DFT results

formula; symmetry; system; functional; result
Pt2Ag3; Immm, No. 71; -; HSE06; formation energy 0.01 eV/atom
MoPAs; Cmc21, No. 36; -; r2SCAN; volume 15.8 Å³/atom
TlTeH; P-1, No. 2; (100) in-plane biaxial strain of +1.6%; rVV10; volume 30.4 Å³/atom
Ba2AuP; Fm-3m, No. 225; (111) in-plane biaxial strain of -1.5%; PBEsol; lowest optical phonon at the zone centre (negative if imaginary) 60.28 cm⁻¹